LAK ΔSCF on r²SCAN geometries gives an In atom (with a share of the trapped electrons; neighbours O at 2.07, 2.19, 2.33 and 2.43 Å; nearest metal In at 2.92 Å; 2.65 Å from the defect) at interstitial H (charge -1; as a hydroxyl; nearest metals Zn at 2.4 Å, Ga at 2.6 Å, In at 2.6 Å, In at 2.9 Å and Zn at 3.2 Å) in amorphous InGaZnO4 (remark: not checked against measurements; a learned potential made the glass; it may ionize in a larger cell; metals trap two of the electrons, and in HSE06 such forms are almost never as stable as charge +1; includes a lasting rearrangement of the glass; without the cell's charged background, about 0.2 eV higher per unit of positive charge) an In 3d core-level binding energy shift relative to the In average in the defect-free film of -0.58 eV.